Q: What does r2SCAN give for TiWFe₄Al₂ (space group I4₁/amd, #141)?
A: The formation energy from the elements is -0.24 eV/atom.

Task: estimate the r2SCAN+rVV10 result for CsBa₆TiRu₄O₁₈ (space group P3m1, #156).
Answer: formation energy from the elements -2.35 eV/atom

Q: What does r2SCAN+rVV10 give for BaHgTe (space group P4/nmm, #129)?
A: The formation energy from the elements is -1.30 eV/atom.

Q: What does r2SCAN+rVV10 give for α-Ga2O3 (space group R-3c)?
A: The formation energy from the elements is -2.12 eV/atom.
Measurements on Ga2O3 (C2/m) find a formation enthalpy of -1083.3 kJ/mol (298 K).

Q: What does r2SCAN give for LiPt₃ (space group Cmmm, #65)?
A: The formation energy from the elements is -0.47 eV/atom.

Q: What does r2SCAN+rVV10 give for Na7CuCl8 (space group Fm-3m)?
A: The formation energy from the elements is -1.92 eV/atom.

Task: estimate the r2SCAN+rVV10 result for MgInGaS4 (space group P4122).
Answer: formation energy from the elements -1.04 eV/atom

Q: What does r2SCAN give for Pr₂CuGe₆H₃ (space group C2/m, #12)?
A: The formation energy from the elements is -0.27 eV/atom.